Calculations on Al2 Ge2 K1 O8 Rb1 (P3, no. 143) (+3% biaxial strain in the (0001) plane, other dimensions held) with PBE yield a strain energy of 9.498 meV/atom and an average in-plane stress (tensile positive) of 3.108 GPa. With r2SCAN, we obtain for Hf1 La1 Na1 O6 Sn1 (I-4, no. 82) (+0.8% uniaxial strain along [110]) a strain energy of 0.575 meV/atom and a longitudinal stress in uniaxial tension (+) or compression (−) of 1.966 GPa. Calculations on Fe2Ni (P-3m1) (-3.6% biaxial strain in the (0001) plane, other dimensions held) with CHGNet 0.3.0 (machine-learned potential) yield a strain energy of 19.89 meV/atom and an average in-plane stress (tensile positive) of -8.955 GPa. Calculations on Ti₃C₂Si MAX phase (+3% biaxial strain in the (0001) plane, other dimensions held) with CHGNet 0.3.0 (machine-learned potential) yield a strain energy of 24.91 meV/atom and an average in-plane stress (tensile positive) of 10.29 GPa. With GFN1-xTB (tight binding), we obtain for a sheet of Mo1 Se4 W1 (+0.75% uniaxial strain in its plane, at right angles to a shortest lattice vector) a strain energy of 0.498 meV/atom and a uniaxial stress as force per unit width (positive for tension) of 0.654 N/m. Calculations on cassiterite (tin dioxide) (+3% biaxial strain in the (001) plane) with LDA (remark: doubtful) yield a strain energy of 18.94 meV/atom. Calculations on S3 Se1 Sn2 (Ima2, no. 46) (-1% biaxial strain in the (001) plane) with PBE yield a strain energy of 1.517 meV/atom and an average in-plane stress (tensile positive) of -0.827 GPa. With MACE-MPA-0 (machine-learned potential), we obtain for Ir1 Mn2 Pd1 (C2/m, no. 12) (+2% biaxial strain in the (001) plane, other dimensions held) a strain energy of 11.04 meV/atom and an average in-plane stress (tensile positive) of 5.794 GPa. Calculations on Ge1 Ni1 Pd1 Si1 (Pm, no. 6) (+3.6% shear strain between [100] and [010]) with SevenNet-l3i5 (machine-learned potential) yield a strain energy of 2.631 meV/atom and a shearing stress of 1.632 GPa. Calculations on O4 Si1 Sn1 (Cmmm, no. 65) (-3% biaxial strain in the (001) plane, other dimensions held) with rigid-ion Morse (force field) yield a strain energy of 37.84 meV/atom and an average in-plane stress (tensile positive) of -21.51 GPa. With PET-OMat-S (machine-learned potential), we obtain for Ni1 Pt1 (R-3m, no. 166) (+3% shear strain between [0001] and [11-20]) a strain energy of 3.147 meV/atom and a shearing stress of 2.497 GPa. With SCAN, we obtain for Mg1 O4 Zn3 (Pmm2, no. 25) (+0.75% biaxial strain in the (001) plane) a strain energy of 0.730 meV/atom and an average in-plane stress (tensile positive) of 0.985 GPa. Calculations on C1 Si9 (Cm, no. 8) (-2.4% uniaxial strain along [001]) with GFN1-xTB (tight binding) yield a strain energy of 6.024 meV/atom and a longitudinal stress in uniaxial tension (+) or compression (−) of -4.111 GPa. With PBE+D3(BJ), we obtain for γ-indium monoselenide (R3m, no. 160) (-3% uniaxial strain along [0001], other dimensions held) a strain energy of 3.363 meV/atom and a longitudinal stress in uniaxial tension (+) or compression (−) of -1.321 GPa. With MEAM (force field), we obtain for aluminum nitride (-2.4% uniaxial strain along [11-20], other dimensions held) a strain energy of 6.543 meV/atom and a longitudinal stress in uniaxial tension (+) or compression (−) of -8.649 GPa. With GFN1-xTB (tight binding), we obtain for titanium dioxide(B) (+1.5% biaxial strain in the (100) plane, other dimensions held) a strain energy of 4.798 meV/atom and an average in-plane stress (tensile positive) of 4.633 GPa. With PET-OMat-S (machine-learned potential), we obtain for Co7 Ni1 Si8 (R3, no. 146) (-1.5% biaxial strain in the (0001) plane) a strain energy of 6.779 meV/atom and an average in-plane stress (tensile positive) of -6.659 GPa. Calculations on Mo2SSe3 (P3m1) (+0.75% biaxial strain in the (0001) plane) with SevenNet-0+D3(BJ) (machine-learned potential) yield a strain energy of 1.460 meV/atom and an average in-plane stress (tensile positive) of 1.607 GPa. With PET-MAD-S 1.6 (machine-learned potential), we obtain for Cu3 Se2 (Cmm2, no. 35) (-2.4% biaxial strain in the (001) plane) a strain energy of 5.077 meV/atom and an average in-plane stress (tensile positive) of -1.914 GPa. With PET-OMat-S (machine-learned potential), we obtain for germanium disulfide (I-42d, no. 122) (+1% uniaxial strain along [110]) a strain energy of 0.146 meV/atom and a longitudinal stress in uniaxial tension (+) or compression (−) of 0.172 GPa. Calculations on As3 Ga4 P1 (R3m, no. 160) (-0.5% biaxial strain in the (0001) plane) with PBE yield a strain energy of 0.641 meV/atom and an average in-plane stress (tensile positive) of -0.779 GPa. Calculations on O8 Si1 Sn3 (P2, no. 3) (+2% uniaxial strain along [100]) with PBEsol yield a strain energy of 2.401 meV/atom and a longitudinal stress in uniaxial tension (+) or compression (−) of 3.789 GPa. With PET-OMAD-S (machine-learned potential), we obtain for Cd1 Mg2 O5 Zn2 (R3m, no. 160) (-3% uniaxial strain along [0001]) a strain energy of 5.828 meV/atom and a longitudinal stress in uniaxial tension (+) or compression (−) of -4.807 GPa. With MACE-MPA-0 (machine-learned potential), we obtain for Hf9W4S (P63/mmc) (-1% biaxial strain in the (0001) plane) a strain energy of 2.215 meV/atom and an average in-plane stress (tensile positive) of -1.756 GPa. With PBEsol, we obtain for Ge1 Sn2 Te3 (P-3m1, no. 164) (-2% biaxial strain in the (0001) plane) (remark: doubtful) a strain energy of 5.271 meV/atom. With LDA, we obtain for Mo1 S1 Te3 Ti1 (P3m1, no. 156) (-2.25% uniaxial strain along [0001], other dimensions held) a strain energy of 2.086 meV/atom and a longitudinal stress in uniaxial tension (+) or compression (−) of -1.331 GPa. Calculations on CaMgAsI (Pmm2) (+2% biaxial strain in the (001) plane) with AM05 yield a strain energy of 2.512 meV/atom and an average in-plane stress (tensile positive) of 0.558 GPa. Calculations on Ge3 Na1 P3 (Pmc2₁, no. 26) (-2% biaxial strain in the (001) plane) with PBE yield a strain energy of 4.444 meV/atom and an average in-plane stress (tensile positive) of -1.528 GPa. Calculations on hafnium titanate (I-4m2, no. 119) (-1% biaxial strain in the (001) plane) with PBEsol yield a strain energy of 2.348 meV/atom and an average in-plane stress (tensile positive) of -2.834 GPa. With PET-OMAD-S (machine-learned potential), we obtain for rubidium hydroxide (P2₁/m, no. 11) (-0.8% biaxial strain in the (001) plane) a strain energy of 0.370 meV/atom and an average in-plane stress (tensile positive) of -0.449 GPa. With EAM (force field), we obtain for Fe1 Ni1 (R-3m, no. 166) (+0.5% uniaxial strain along [0001]) a strain energy of 0.231 meV/atom and a longitudinal stress in uniaxial tension (+) or compression (−) of 1.301 GPa. Calculations on Ti5Al2C3 (R-3m) (-0.5% uniaxial strain along [0001]) with PET-MAD-S 1.6 (machine-learned potential) yield a strain energy of 0.287 meV/atom and a longitudinal stress in uniaxial tension (+) or compression (−) of -1.369 GPa.